Calculated properties

Formula & Space group & Case & Method & Result \\
\hline
triclinic HfZr6Zn2 & P-1, No. 2 & - & r²SCAN & nearest neighbours (Zr–Zn) 2.94 Å; nearest neighbours (Hf–Zr) 2.98 Å \\
monoclinic Ac2HgF8 & C2/m, No. 12 & - & r²SCAN & mean Bader basin volume (Hg) 17.5 Å³; mean Bader basin volume (Ac) 19.8 Å³; mean Bader basin volume (F) 12.9 Å³ \\
C12H16CuN4O4 & P21/c & - & r2SCAN+rVV10 & effective density of valence states at 300 K 2.7e+20 per cm³; distance to the next valence band of its spin 0.00 eV; distance to the valence top of the other spin 0.33 eV \\
tetragonal RbMnI2Br & I4cm, No. 108 & - & r2SCAN+U+rVV10 & nearest neighbours (Mn–Br) 2.52 Å; nearest neighbours (Mn–I) 2.86 Å; nearest neighbours (Rb–I) 3.67 Å \\
rhombohedral Ca3LaRhO6 & R-3c, No. 167 & - & r²SCAN & electron density of states mass 14 m_e; effective density of conduction states at 300 K 1.3e+21 per cm³; distance to the next conduction band 0.00 eV; hole mass 3.3 m_e; hole density of states mass 6.8 m_e; effective density of valence states at 300 K 4.4e+20 per cm³ \\
hexagonal Hf3Pd2AuAl3 & P-62m, No. 189 & - & r²SCAN & electrons per atom (filled shells, Hf 5d) 2.9; band centre from the Fermi level (filled shells, Hf 5d) -2.41 eV; electrons per atom (filled shells, Pd 4d) 9.1; band centre from the Fermi level (filled shells, Pd 4d) -4.14 eV; electrons per atom (filled shells, Au 5d) 9.4; band centre from the Fermi level (filled shells, Au 5d) -6.39 eV \\
Mg5Ga5Al2 & C2/m & - & r²SCAN & states at the Fermi level per eV per atom of its element (Ga 4s) 0.081; states at the Fermi level per eV per atom of its element (Ga 4p) 0.42; states at the Fermi level per eV per atom of its element (Al 3p) 0.27 \\
monoclinic CaCu3Ga2Ru2O12 & C2/m, No. 12 & 99Ru Mössbauer effect & r²SCAN & isomer shift against Ru metal (Ru) -0.03 mm/s; quadrupole coupling (Ru) 0.30 mm/s; field gradient Vzz (Ru) 3.88 ×10²¹ V/m²; field gradient's asymmetry (Ru) 0.12 \\
tetragonal CrGeVO6 & P4_2nm, No. 102 & - & r2SCAN+U & elastic constant (C11) 293 GPa; elastic constant (C12) 202 GPa; elastic constant (C13) 151 GPa; elastic constant (C33) 511 GPa; elastic constant (C44) 109 GPa; elastic constant (C66) 236 GPa \\
Hf6PtAs2 & P-62m & - & r²SCAN & colour CIELAB (L*) 79; colour CIELAB (a*) 2; colour CIELAB (b*) 4; colour CIELAB (C*) 4 \\
orthorhombic LaInAl & Pnma, No. 62 & - & r²SCAN & energy of formation -0.57 eV per atom \\
monoclinic MgIr2Zn & C2/m, No. 12 & - & r²SCAN & unscreened plasma energy of free electrons 5.32 eV; least unscreened plasma energy over polarisations 4.21 eV; lowest plasmon 14.34 eV; sunlight absorbed by an opaque piece 40 %; daylight through a 10 nm film 17 %; width of hyperbolic range 0.00 eV \\
monoclinic Sc3Ag4Ga2 & C2/m, No. 12 & - & r²SCAN & interband ε2 (3 eV) 8.8; interband ε2 (5 eV) 7.5 \\
tetragonal IrZnGa4 & I4/mcm, No. 140 & - & r²SCAN & interband ε2 (0.5 eV) 75; interband ε2 (0.75 eV) 63; interband ε2 (1 eV) 47; interband ε2 (1.25 eV) 25; interband ε2 (1.5 eV) 20; interband ε2 (2 eV) 15 \\
orthorhombic Mg2NiPt & Cmmm, No. 65 & - & r²SCAN & field gradient Vzz (Mg) -0.86 ×10²¹ V/m²; field gradient's asymmetry (Mg) 0.58; quadrupole coupling size (Mg) 4.12 MHz; highest NQR line (Mg) 1.17 MHz; field gradient Vzz (Ni) 0.97 ×10²¹ V/m²; field gradient's asymmetry (Ni) 0.68 \\
monoclinic La3Pd2In3 & C2/m, No. 12 & - & r²SCAN & mean Bader charge (La) 1.34 e; mean Bader charge (Pd) -1.07 e; mean Bader charge (In) -0.62 e \\
orthorhombic Rb2Li4BiSb & Pmm2, No. 25 & - & r2SCAN+rVV10 & electrons per atom (filled shells, Rb 4p) 6.0; band centre from the valence band top (filled shells, Rb 4p) -12.23 eV; electrons per atom (filled shells, Bi 6s) 1.7; band centre from the valence band top (filled shells, Bi 6s) -9.78 eV; electrons per atom (filled shells, Bi 6p) 4.8; band centre from the valence band top (filled shells, Bi 6p) -1.20 eV \\
LaCo2GeN & Cmcm & - & r²SCAN & elastic constant (C11) 214 GPa; elastic constant (C12) 82.6 GPa; elastic constant (C13) 108 GPa; elastic constant (C22) 240 GPa; elastic constant (C23) 52.5 GPa; elastic constant (C33) 216 GPa \\
monoclinic Na2ZnGeO4 & Pc, No. 7 & - & GW (G₀W₀@r2SCAN) & computed least direct gap 5.74 eV; quasiparticle weight at valence top 0.77; quasiparticle weight at conduction bottom 0.85; computed band gap with spin-orbit coupling 5.67 eV; computed least direct gap with spin-orbit coupling 5.74 eV \\
rhombohedral Rb3Sc3SnSe8 & R-3m, No. 166 & - & r2SCAN+rVV10 & states at Fermi level with spin-orbit coupling 0.007 per eV per atom \\
tetragonal Ca(AsF6)2 (calcium hexafluoroarsenate) & P-4m2, No. 115 & - & r2SCAN+rVV10 & field gradient Vzz (Ca) -0.69 ×10²¹ V/m²; field gradient's asymmetry (Ca) 0.00; quadrupole coupling size (Ca) 0.685 MHz; highest NQR line (Ca) 0.147 MHz; field gradient Vzz (As) 1.93 ×10²¹ V/m²; field gradient's asymmetry (As) 0.60 \\
monoclinic VNi6Al3 & P2_1/m, No. 11 & - & r²SCAN & mean Bader basin volume (V) 9.9 Å³; mean Bader basin volume (Ni) 14.7 Å³; mean Bader basin volume (Al) 5.5 Å³ \\
triclinic C20H18F4N2NiO6 & P-1, No. 2 & - & r2SCAN+rVV10 & mean Bader charge (N) -1.32 e; mean Bader charge (H) 0.14 e; mean Bader charge (Ni) 1.32 e; mean Bader charge (C) 0.45 e; mean Bader charge (O) -1.22 e; mean Bader charge (F) -0.68 e \\
triclinic C25H30Cl2FeN6O8 & P1, No. 1 & - & r2SCAN+rVV10 & electrons per atom (filled shells, N 2p) 3.4; band centre from the valence band top (filled shells, N 2p) -5.52 eV; electrons per atom (filled shells, H 1s) 0.6; band centre from the valence band top (filled shells, H 1s) -6.14 eV; electrons per atom (filled shells, Fe 3d) 6.6; band centre from the valence band top (filled shells, Fe 3d) -0.74 eV \\